low-density a-InGaZnO$_4$ model with ρ = 5.24 g·cm⁻³, O atom (bonded to 1 In, 1 Ga and 1 Zn; 2.92 Å from the defect) at interstitial H (charge +1; as a hydroxyl; nearest metals In at 2.6 Å, In at 2.7 Å, Ga at 3.0 Å, Ga at 3.1 Å and Zn at 3.1 Å); LAK on r²SCAN geometries (remark: such values missed their lab check; a learned potential made the glass); ¹⁷O quadrupolar coupling constant C_Q 6.07 MHz